Relaxed structures from a DFT study of cyclo[C(CH2CH3)CH2CH2CH2CH2] adsorbed on Co/Si-terminated CoSi2(110)

They can include metastable forms and reference structures, such as a clean host or a free molecule. Learned potentials proposed many of the starting structures, and made any amorphous part.

A slab (C7Co30H13Si60), relaxed in rev-vdW-DF2 with the first 54 atoms held:
110
Lattice="11.3475 0 0 -3.7825 10.6985 0 0 0 25" pbc="T T F"
Co 0 0 6
Si 6.935 0.446 6
Si 9.456 1.337 6
Co 5.043 1.783 6
Si 0.63 2.229 6
Si 3.152 3.12 6
Co -1.261 3.566 6
Si 5.674 4.012 6
Si 8.195 4.904 6
Co 3.783 5.349 6
Si -0.63 5.795 6
Si 1.891 6.687 6
Co -2.522 7.132 6
Si 4.413 7.578 6
Si 6.935 8.47 6
Co 2.522 8.915 6
Si -1.891 9.361 6
Si 0.63 10.253 6
Si 1.261 0.446 7.891
Co 8.195 0.892 7.891
Si 3.783 1.337 7.891
Si 6.304 2.229 7.891
Co 1.891 2.675 7.891
Si 8.826 3.12 7.891
Si 0 4.012 7.891
Co 6.935 4.458 7.891
Si 2.522 4.904 7.891
Si 5.043 5.795 7.891
Co 0.63 6.241 7.891
Si 7.565 6.687 7.891
Si -1.261 7.578 7.891
Co 5.674 8.024 7.891
Si 1.261 8.47 7.891
Si 3.782 9.361 7.891
Co -0.63 9.807 7.891
Si 6.304 10.253 7.891
Co 0 0 9.783
Si 6.935 0.446 9.783
Si 9.456 1.337 9.783
Co 5.043 1.783 9.783
Si 0.63 2.229 9.783
Si 3.152 3.12 9.783
Co -1.261 3.566 9.783
Si 5.674 4.012 9.783
Si 8.195 4.904 9.783
Co 3.783 5.349 9.783
Si -0.63 5.795 9.783
Si 1.891 6.687 9.783
Co -2.522 7.132 9.783
Si 4.413 7.578 9.783
Si 6.935 8.47 9.783
Co 2.522 8.915 9.783
Si -1.891 9.361 9.783
Si 0.63 10.253 9.783
Co 1.859 2.681 11.606
Co 6.924 4.452 11.594
Co 0.658 6.243 11.597
Co -0.629 9.793 11.622
Si 1.272 0.447 11.668
Si 3.751 1.341 11.68
Si 6.274 2.249 11.689
Si 8.832 3.147 11.738
Si -0.017 4.037 11.704
Si 2.534 4.893 11.7
Si 5.032 5.769 11.701
Si 7.593 6.661 11.696
Si -1.246 7.551 11.689
Co 5.692 8.009 11.667
Si 1.266 8.468 11.678
Si 3.804 9.356 11.677
Si 6.319 10.252 11.725
Co 8.233 0.915 11.785
Si 6.747 0.429 13.39
Si 0.602 2.296 13.536
Si 4.368 7.528 13.493
Si 7.059 8.425 13.51
Co 2.501 8.902 13.518
Co -3.688 10.672 13.513
Co 4.95 1.817 13.551
Si 2.988 3.083 13.595
Co -1.288 3.77 13.582
Si 5.716 4.014 13.556
Si 8.014 4.859 13.578
Co 3.785 5.285 13.568
Si -0.405 5.908 13.617
Si 1.895 6.651 13.577
Co -2.44 6.992 13.572
Si -1.838 9.267 13.554
Si 0.568 10.24 13.579
Si 9.549 1.428 13.735
H 4.922 9.751 15.29
H 11.171 0.03 15.644
H -1.311 3.83 15.621
C 9.277 1.128 15.686
H 7.702 2.606 15.825
H 7.409 0.003 16.033
C 4.716 10.537 16.035
C 10.662 0.791 16.291
H 0.004 1.645 16.353
C 8.613 2.332 16.386
C 9.499 3.556 16.565
H 8.919 4.444 16.855
H -1.055 3.397 17.311
H 8.258 2.01 17.384
H 5.385 8.988 17.43
C 5.238 10.078 17.423
C 10.352 0.138 17.645
H 7.385 10.177 17.975
H 4.513 10.305 18.218
H 10.237 0.916 18.415

A slab (C7Co30H13Si60), relaxed in rev-vdW-DF2 with the first 54 atoms held:
110
Lattice="11.3475 0 0 -3.7825 10.6985 0 0 0 25" pbc="T T F"
Co 0 0 6
Si 6.935 0.446 6
Si 9.456 1.337 6
Co 5.043 1.783 6
Si 0.63 2.229 6
Si 3.152 3.12 6
Co -1.261 3.566 6
Si 5.674 4.012 6
Si 8.195 4.904 6
Co 3.783 5.349 6
Si -0.63 5.795 6
Si 1.891 6.687 6
Co -2.522 7.132 6
Si 4.413 7.578 6
Si 6.935 8.47 6
Co 2.522 8.915 6
Si -1.891 9.361 6
Si 0.63 10.253 6
Si 1.261 0.446 7.891
Co 8.195 0.892 7.891
Si 3.783 1.337 7.891
Si 6.304 2.229 7.891
Co 1.891 2.675 7.891
Si 8.826 3.12 7.891
Si 0 4.012 7.891
Co 6.935 4.458 7.891
Si 2.522 4.904 7.891
Si 5.043 5.795 7.891
Co 0.63 6.241 7.891
Si 7.565 6.687 7.891
Si -1.261 7.578 7.891
Co 5.674 8.024 7.891
Si 1.261 8.47 7.891
Si 3.782 9.361 7.891
Co -0.63 9.807 7.891
Si 6.304 10.253 7.891
Co 0 0 9.783
Si 6.935 0.446 9.783
Si 9.456 1.337 9.783
Co 5.043 1.783 9.783
Si 0.63 2.229 9.783
Si 3.152 3.12 9.783
Co -1.261 3.566 9.783
Si 5.674 4.012 9.783
Si 8.195 4.904 9.783
Co 3.783 5.349 9.783
Si -0.63 5.795 9.783
Si 1.891 6.687 9.783
Co -2.522 7.132 9.783
Si 4.413 7.578 9.783
Si 6.935 8.47 9.783
Co 2.522 8.915 9.783
Si -1.891 9.361 9.783
Si 0.63 10.253 9.783
Co 8.167 0.887 11.594
Co 1.903 2.684 11.591
Co 6.969 4.449 11.61
Si 7.541 6.68 11.645
Co 5.67 8.04 11.622
Si 1.235 0.481 11.69
Si 3.795 1.363 11.698
Si 6.295 2.238 11.698
Si 8.846 3.091 11.707
Si 2.551 4.891 11.693
Si 5.078 5.792 11.672
Si -1.272 7.576 11.711
Si 1.242 8.469 11.678
Si 3.773 9.362 11.683
Co -0.646 9.821 11.684
Si 6.286 10.279 11.686
Si -0.011 3.983 11.751
Co 0.585 6.21 11.805
Si 2.073 6.721 13.394
Si 3.137 3.115 13.534
Si 8.227 4.833 13.547
Co 3.888 5.329 13.539
Co 8.717 7.152 13.477
Co 2.542 8.927 13.535
Si -2.062 9.393 13.473
Si 0.7 10.303 13.481
Co 11.26 0.159 13.565
Si 6.937 0.475 13.578
Si 9.217 1.215 13.621
Co 5.051 1.838 13.565
Si 0.832 2.277 13.59
Co 10.118 3.333 13.591
Si 5.836 4.045 13.599
Si 4.481 7.593 13.579
Si 6.878 8.569 13.567
Si -0.751 5.698 13.763
H 1.441 4.68 15.202
H 0.426 7.897 15.359
H 10.082 3.245 15.597
C -0.35 5.885 15.719
H -1.245 7.839 15.897
C 0.902 5.032 16.096
H 8.85 5.375 16.054
C -0.251 7.386 16.067
C -1.503 5.208 16.5
H 0.932 2.889 16.644
C -1.101 3.748 16.595
H 1.635 5.623 16.666
C 0.394 3.815 16.902
H 9.657 3.154 17.31
H -1.544 5.635 17.519
C 0.21 7.724 17.488
H 0.167 8.813 17.637
H 1.249 7.413 17.671
H 0.532 3.984 17.983
H -0.423 7.261 18.258

A slab (C7Co30H13Si60), relaxed in rev-vdW-DF2 with the first 54 atoms held:
110
Lattice="11.3475 0 0 -3.7825 10.6985 0 0 0 25" pbc="T T F"
Co 0 0 6
Si 6.935 0.446 6
Si 9.456 1.337 6
Co 5.043 1.783 6
Si 0.63 2.229 6
Si 3.152 3.12 6
Co -1.261 3.566 6
Si 5.674 4.012 6
Si 8.195 4.904 6
Co 3.783 5.349 6
Si -0.63 5.795 6
Si 1.891 6.687 6
Co -2.522 7.132 6
Si 4.413 7.578 6
Si 6.935 8.47 6
Co 2.522 8.915 6
Si -1.891 9.361 6
Si 0.63 10.253 6
Si 1.261 0.446 7.891
Co 8.195 0.892 7.891
Si 3.783 1.337 7.891
Si 6.304 2.229 7.891
Co 1.891 2.675 7.891
Si 8.826 3.12 7.891
Si 0 4.012 7.891
Co 6.935 4.458 7.891
Si 2.522 4.904 7.891
Si 5.043 5.795 7.891
Co 0.63 6.241 7.891
Si 7.565 6.687 7.891
Si -1.261 7.578 7.891
Co 5.674 8.024 7.891
Si 1.261 8.47 7.891
Si 3.782 9.361 7.891
Co -0.63 9.807 7.891
Si 6.304 10.253 7.891
Co 0 0 9.783
Si 6.935 0.446 9.783
Si 9.456 1.337 9.783
Co 5.043 1.783 9.783
Si 0.63 2.229 9.783
Si 3.152 3.12 9.783
Co -1.261 3.566 9.783
Si 5.674 4.012 9.783
Si 8.195 4.904 9.783
Co 3.783 5.349 9.783
Si -0.63 5.795 9.783
Si 1.891 6.687 9.783
Co -2.522 7.132 9.783
Si 4.413 7.578 9.783
Si 6.935 8.47 9.783
Co 2.522 8.915 9.783
Si -1.891 9.361 9.783
Si 0.63 10.253 9.783
Co 8.16 0.856 11.594
Co 1.93 2.693 11.6
Co 0.588 6.207 11.61
Co 5.688 8.059 11.592
Si 1.267 0.47 11.681
Si 3.785 1.329 11.674
Si 6.309 2.224 11.684
Si 8.835 3.077 11.745
Si -0.001 3.965 11.712
Si 2.515 4.932 11.694
Si 5.047 5.845 11.687
Si 7.565 6.708 11.701
Si -1.268 7.571 11.69
Si 1.256 8.426 11.696
Si 3.754 9.32 11.708
Co -0.628 9.798 11.653
Si 6.308 10.289 11.682
Co 6.989 4.476 11.834
Si 5.479 4.031 13.436
Si 6.897 0.354 13.535
Co 5.019 1.765 13.512
Co -2.521 7.179 13.521
Si 6.936 8.581 13.506
Si -1.951 9.448 13.543
Co -0.038 0.178 13.561
Si 9.236 1.182 13.584
Si 0.907 2.273 13.615
Si 3.139 3.181 13.6
Co -1.152 3.298 13.584
Co 3.714 5.508 13.557
Si -0.633 5.7 13.55
Si 1.644 6.586 13.641
Si 4.597 7.663 13.574
Co 2.532 8.743 13.584
Si 0.664 10.181 13.555
Si 8.373 4.838 13.819
H 7.162 2.713 15.221
H -1.068 3.042 15.552
H 6.239 5.944 15.587
H 8.458 7.412 15.627
C 8.021 4.687 15.798
C 7.472 3.26 16.126
H -1.253 5.457 16.168
C 7.091 5.819 16.277
H 8.678 1.442 16.496
C 7.794 7.156 16.487
C 9.866 3.3 16.568
C 9.367 4.73 16.564
H 7.077 7.985 16.579
C 8.603 2.486 16.842
H 6.566 3.335 16.751
H 6.648 5.5 17.241
H -0.651 3.108 17.264
H 8.442 7.153 17.375
H 9.153 5.03 17.608
H 8.423 2.455 17.929

A slab (C7Co30H13Si60), relaxed in rev-vdW-DF2 with the first 54 atoms held:
110
Lattice="11.3475 0 0 -3.7825 10.6985 0 0 0 25" pbc="T T F"
Co 0 0 6
Si 6.935 0.446 6
Si 9.456 1.337 6
Co 5.043 1.783 6
Si 0.63 2.229 6
Si 3.152 3.12 6
Co -1.261 3.566 6
Si 5.674 4.012 6
Si 8.195 4.904 6
Co 3.783 5.349 6
Si -0.63 5.795 6
Si 1.891 6.687 6
Co -2.522 7.132 6
Si 4.413 7.578 6
Si 6.935 8.47 6
Co 2.522 8.915 6
Si -1.891 9.361 6
Si 0.63 10.253 6
Si 1.261 0.446 7.891
Co 8.195 0.892 7.891
Si 3.783 1.337 7.891
Si 6.304 2.229 7.891
Co 1.891 2.675 7.891
Si 8.826 3.12 7.891
Si 0 4.012 7.891
Co 6.935 4.458 7.891
Si 2.522 4.904 7.891
Si 5.043 5.795 7.891
Co 0.63 6.241 7.891
Si 7.565 6.687 7.891
Si -1.261 7.578 7.891
Co 5.674 8.024 7.891
Si 1.261 8.47 7.891
Si 3.782 9.361 7.891
Co -0.63 9.807 7.891
Si 6.304 10.253 7.891
Co 0 0 9.783
Si 6.935 0.446 9.783
Si 9.456 1.337 9.783
Co 5.043 1.783 9.783
Si 0.63 2.229 9.783
Si 3.152 3.12 9.783
Co -1.261 3.566 9.783
Si 5.674 4.012 9.783
Si 8.195 4.904 9.783
Co 3.783 5.349 9.783
Si -0.63 5.795 9.783
Si 1.891 6.687 9.783
Co -2.522 7.132 9.783
Si 4.413 7.578 9.783
Si 6.935 8.47 9.783
Co 2.522 8.915 9.783
Si -1.891 9.361 9.783
Si 0.63 10.253 9.783
Co 8.223 0.895 11.597
Co 6.914 4.441 11.616
Co 5.66 8.032 11.614
Co -0.641 9.793 11.595
Si 1.268 0.428 11.686
Si 6.316 2.196 11.701
Si 8.818 3.124 11.679
Si 0.007 4.023 11.675
Si 2.534 4.911 11.709
Si 5.056 5.806 11.659
Co 0.637 6.262 11.694
Si 7.547 6.679 11.685
Si -1.298 7.582 11.699
Si 1.263 8.505 11.691
Si 3.775 9.38 11.691
Si 6.312 10.248 11.685
Si 3.814 1.315 11.751
Co 1.943 2.683 11.787
Si 0.481 2.186 13.411
Si -0.75 5.778 13.445
Co 10.039 3.571 13.533
Si 5.69 3.955 13.528
Co 3.846 5.41 13.503
Si 2.013 6.798 13.474
Si -1.875 9.351 13.543
Co 7.556 10.654 13.533
Si 7.183 0.485 13.613
Si 9.439 1.306 13.595
Co 5.173 1.597 13.581
Si 8.103 4.886 13.573
Co 8.759 7.133 13.566
Si 4.415 7.674 13.581
Si 6.836 8.436 13.566
Co 2.495 9.062 13.572
Si 0.466 10.152 13.58
Si 3.282 3.107 13.736
H 4.924 1.541 15.488
H 0.924 4.601 15.509
H 2.282 0.841 15.557
C 3.127 2.84 15.704
H 3.475 4.975 15.892
C 2.175 1.736 16.197
H 1.113 2.026 16.168
C 4.495 2.3 16.204
H 5.25 3.092 16.311
C 2.871 4.197 16.409
C 1.42 4.649 16.492
H 1.352 5.689 16.844
H 0.834 4.025 17.184
H 3.295 4.15 17.43
H 4.691 0.545 17.5
C 4.208 1.533 17.525
C 2.67 1.406 17.614
H 2.347 0.406 17.939
H 2.263 2.13 18.336
H 4.627 2.068 18.389
